| Compound | System | Theory | Remark | Initial-state In 1s binding-energy shift (relative to its element's mean in the defect-free film) [eV] | Initial-state In 1s binding-energy shift (relative to the same atom without the defect) [eV] |
|---|---|---|---|---|---|
| a-InGaZnO4 | In atom (bonded to 6 O; 3.68 Å from the defect) at interstitial H (charge -1; as a hydroxyl; nearest metals Zn at 2.4 Å, Zn at 2.5 Å, Ga at 2.5 Å, Ga at 2.5 Å and In at 2.8 Å) | r2SCAN meta-GGA | not checked against measurements; a learned potential made the glass; metals trap two of the electrons, and in HSE06 such forms are almost never as stable as charge +1; without the cell's charged background, about 0.2 eV higher per unit of positive charge; with the core hole its sign may differ | 0.16 | -0.03 |